Simulation summary

[revTPSS] Pt2Pd3RuSi3 in Pm, monoclinic, -0.75% uniaxial strain along [100]: near-Fermi-level density of states (DOS, window half-width ≈ 0.2 eV) = 0.406 states/eV per atom
[PBEsol] TaWC2 in P4/mmm, tetragonal: near-Fermi-level density of states (DOS, window half-width ≈ 0.2 eV) = 0.394 states/eV per atom, average Fermi velocity = 8.393 10⁵ m/s
[r2SCAN] Li2AlPTe in P4/mmm, tetragonal: near-Fermi-level density of states (DOS, window half-width ≈ 0.2 eV) = 0.165 states/eV per atom
[PBE] ZrTaTi2Si4 in Pmm2, orthorhombic, at 3 GPa: near-Fermi-level density of states (DOS, window half-width ≈ 0.2 eV) = 0.538 states/eV per atom
[LDA] VWSe2Te2 in P-6m2, hexagonal, on the lattice of TaWSe2Te2: near-Fermi-level density of states (DOS, window half-width ≈ 0.2 eV) = 0.508 states/eV per atom, electron spin polarization in an energy window around E_F = -37.01 %, largest local magnetic moment (spin contribution) = 0.670 μB
[LDA] RhCoAl2 in P4/mmm, tetragonal, +1.5% uniaxial strain along [100], other dimensions held: near-Fermi-level density of states (DOS, window half-width ≈ 0.2 eV) = 0.406 states/eV per atom, average Fermi velocity = 3.615 10⁵ m/s
[GFN1-xTB (tight binding)] Si2CGe in R3m, rhombohedral, +1% biaxial strain in the (0001) plane: near-Fermi-level density of states (DOS, window half-width ≈ 0.2 eV) = 0.099 states/eV per atom
[PW91] TaMoS4 in P-6m2, hexagonal, +3% biaxial strain in the (0001) plane, other dimensions held: near-Fermi-level density of states (DOS, window half-width ≈ 0.2 eV) = 0.407 states/eV per atom
[SCAN] CoSi in P63/mmc: near-Fermi-level density of states (DOS, window half-width ≈ 0.2 eV) = 0.475 states/eV per atom, average Fermi velocity = 5.747 10⁵ m/s
[LAK] Sr2IrO4 in I4/mmm, tetragonal: near-Fermi-level density of states (DOS, window half-width ≈ 0.2 eV) = 0.527 states/eV per atom
[PW91] TaNbN in P3m1: near-Fermi-level density of states (DOS, window half-width ≈ 0.2 eV) = 0.378 states/eV per atom, average Fermi velocity = 6.423 10⁵ m/s
[r2SCAN+SOC] NbWAl6 in P4/mmm, at 8 GPa: near-Fermi-level density of states (DOS, window half-width ≈ 0.2 eV) = 0.373 states/eV per atom